Task: estimate the DFT-PBEsol result for BiScS3 in P2_1/m, monoclinic.
Answer: hole mass (harmonic mean over directions) 0.532 m_e, shear modulus (Hill average) 16.87 GPa, Young's modulus (Hill average) 43.33 GPa, Poisson's ratio (Hill average) 0.285 and longitudinal speed of sound in a polycrystal 3.446 km/s

Q: What does DFT-PBEsol give for Na2YAsO4 in P2/m, monoclinic?
A: The hole mass (harmonic mean over directions) is 0.995 m_e, the shear modulus (Hill average) is 55.91 GPa, the Young's modulus (Hill average) is 139.8 GPa, the Poisson's ratio (Hill average) is 0.251 and the longitudinal speed of sound in a polycrystal is 6.166 km/s.

Task: estimate the DFT-PBEsol result for BaSr3Ca2O6 in C2/m, monoclinic (remark: doubtful).
Answer: hole mass (harmonic mean over directions) 0.817 m_e

Task: estimate the MS0 result for AlWN3 in P21/m.
Answer: hole mass (harmonic mean over directions) 1.085 m_e